At the r2SCAN level, the (011) YTa2O5N surface (Pc, monoclinic) shows a surface energy of 1.50 J/m2. According to r2SCAN, the (110) Ba2Sn surface (Fm-3m, cubic) has a surface energy of 0.44 J/m2.